Computed values

hybrid DFT (HSE06) gives Ge on Si's site next to interstitial O in α-quartz SiO2 [P3221] (charge -1, spin 1/2, about C1 symmetry, nucleus: O with 1 Si at 1.70 Å and 1 Ge at 1.91 Å, part of the defect and with the most spin) a site-projected net spin of p character (PAW sphere) of 0.472 electrons.